Cs₂HgPbS₄ [#5]
functional: AK13
mean electron effective mass: 1.55 electron masses

PbCd₄SeTe₄ [#139]
functional: r2SCAN meta-GGA
volume: 28.4 Å³ per atom